First-principles data

Compound & Symmetry & Functional & Calculated lowest direct bandgap [eV] \\
\hline
1T-HfS₂ & P-3m1, #164 & GW (G0W0@LDA) & 2.903 \\